First-principles data

Formula & Symmetry & System & Method & Remark & ⁹¹Zr anisotropic hyperfine coupling constant b (A∥ = a + 2b) [MHz] \\
\hline
baddeleyite (zirconia) & - & complex of a F-on-O substitution and a Ca-on-Zr substitution, charge 0, spin 1/2, on the O site with 3 Zr at a mean 2.09 Å, about C1 symmetry, nucleus: Zr with 7 O at 2.05 to 2.27 Å, 3.24 Å from the atom with the most spin & PBEsol on HSE06 geometries & this charge is never the stable one; the isotropic part lacks core polarization & 0.11 \\
HfZrO4 & Pc & Sr on Hf's site next to Ta on Hf's site, polar orthorhombic phase, Hf and Zr in alternate (001) planes, charge 0, spin 1/2, about C1 symmetry, nucleus: Zr with 7 O at 2.01 to 2.33 Å, 2.1 Å from the atom with the most spin & r²SCAN on HSE06 geometries & this charge is never the stable one; the isotropic part lacks core polarization; in a test radical the isotropic part was over 25% off the all-electron value & 0.77 \\